| compound | system | method | remark | result |
|---|---|---|---|---|
| heavily doped SiGe (F-43m) with 1.56% substitution of Si by Ga ([Ga] = 3.7×10²⁰ cm⁻³) | long-range-ordered alloy, regularly spaced neutral dopants, constrained to the pristine r2SCAN cell, no SO coupling | LAK on r2SCAN geometries | the same calculation in HSE06 missed its lab check | optical effective mass m*_opt (undoped host, rigid bands, same hole concentration) 0.314 m₀; bare plasma energy for the same number of holes in the rigid bands of the undoped host 1.27 eV |
| Si (Fd-3m) doped with 0.781 at.% substitutional B (3.9×10²⁰ cm⁻³) | neutral dopants on a regular lattice, r2SCAN cell of the dopant-free crystal, SOC off | TASK on r2SCAN geometries | the same calculation in HSE06 missed its lab check | optical effective mass m*_opt (undoped host, rigid bands, same hole concentration) 0.313 m₀; bare plasma energy for the same number of holes in the rigid bands of the undoped host 1.31 eV |
| antimony-doped 3C-SiC (F-43m) with [Sb_C] = 7.6×10²⁰ cm⁻³ (1.56% of that sublattice) | neutral dopants on a regular lattice, r2SCAN cell of the dopant-free crystal, SOC off | LAK on r2SCAN geometries | the same calculation in HSE06 missed its lab check | optical effective mass of the undoped host in the rigid-band approximation at the same electron concentration 0.352 m₀; unscreened plasma energy of the undoped host in the rigid-band approximation at the same electron concentration 1.72 eV |
| 2H-stacked MoSe2 (P63/mmc) in which tantalum substitutes for 4.17% of the molybdenum atoms (impurity density 6.7×10²⁰ cm⁻³) | layered bulk crystal, periodic neutral dopants, pristine r2SCAN+rVV10 cell, no SOC | HSE06 on r2SCAN+rVV10 geometries | this method missed its lab check; the sampled k-points may miss some valleys | hole optical effective mass (undoped host, same hole concentration, jellium background) 0.884 m₀; bare plasma energy of the undoped host with the same number of holes in jellium 1.02 eV |
| Si (Fd-3m) doped with 1.85 at.% substitutional As (9.2×10²⁰ cm⁻³) | neutral dopants on a regular lattice, r2SCAN cell of the dopant-free crystal, SOC off | r2SCAN | the same calculation in HSE06 missed its lab check | optical effective mass of the undoped host in the rigid-band approximation at the same electron concentration 0.363 m₀; unscreened plasma energy of the undoped host in the rigid-band approximation at the same electron concentration 1.87 eV |
| SiGe (F-43m) with P on 0.926% of the Si sites (2.2×10²⁰ cm⁻³) | ordered alloy, periodic array of neutral dopants, at the undoped r2SCAN lattice, no spin-orbit coupling | TASK on r2SCAN geometries | the same calculation in HSE06 missed its lab check | optical effective mass of the undoped host in the rigid-band approximation at the same electron concentration 0.306 m₀; unscreened plasma energy of the undoped host in the rigid-band approximation at the same electron concentration 0.988 eV |
| Br-doped 2H-MoSe2 (P63/mmc, 6.25% of Se sites substituted, 2.0×10²¹ cm⁻³) | layered bulk crystal, periodic neutral dopants, pristine r2SCAN+rVV10 cell, no SOC | r2SCAN on r2SCAN+rVV10 geometries | the same calculation in HSE06 missed its lab check | optical effective mass of the undoped host in the rigid-band approximation at the same electron concentration 0.781 m₀; unscreened plasma energy of the undoped host in the rigid-band approximation at the same electron concentration 1.89 eV |
| Si (Fd-3m) substitutionally doped with 1.5×10²¹ cm⁻³ As (3.12 at.%) | neutral dopants on a regular lattice, r2SCAN cell of the dopant-free crystal, SOC off | TASK on r2SCAN geometries | the same calculation in HSE06 missed its lab check | optical effective mass of the undoped host in the rigid-band approximation at the same electron concentration 0.360 m₀; unscreened plasma energy of the undoped host in the rigid-band approximation at the same electron concentration 2.44 eV |